At the MACE-MPA-0 (machine-learned potential) level, orthorhombic AuCuSn₂ intermetallic [Imm2] shows a V/N of 22 Å^3/atom.

According to DFT-HSE06, a freestanding sheet of hafnium oxide HfO₂ has an electron affinity χ of 2.5 eV.